Calculated properties

At the rev-vdW-DF2 level, SnZrVS6 [P3m1] shows a formation energy of -1.01 eV per atom. According to LDA, Sc2PtGa [P4/mmm] has a density of states N(E) averaged over approximately EF ± 0.2 eV of 0.481 states/eV per atom and a Fermi velocity averaged over the Fermi surface of 4.723 10⁵ m/s. According to r2SCAN, ordered CdGe0.5Si0.5N2 [I-42m] (constrained to the Zn2GeSiN4 lattice) has an avg. NN distance rNN of 1.812 angstrom and an average nearest-neighbor distance at the 4-coordinate Cd site of 2.099 angstrom. At the SevenNet-0 (machine-learned potential) level, CoCu11 [C2/m] ((010)-plane biaxial strain: +4.5%) shows an E(ε) − E(0) of 26.61 meV atom⁻¹ and a half-trace of the in-plane stress tensor (compression negative) of 8.023 GPa.